Computed values

| Compound | Space group | Functional | Result |
|---|---|---|---|
| OsHf2Si2 | P4/mbm | DFT (r2SCAN) | volumetric mass density 12.38 g/cc; cohesive energy (E_coh) 6.92 eV atom⁻¹; total density of states (TDOS) at EF 0.295 per eV per atom |
| Os2NaP2 | I4/mmm | DFT (r2SCAN) | volumetric mass density 9.89 g/cc; formation energy ΔEcp relative to the most competing phases 35 meV/atom; cohesive energy (E_coh) 5.23 eV atom⁻¹; total density of states (TDOS) at EF 0.50 per eV per atom |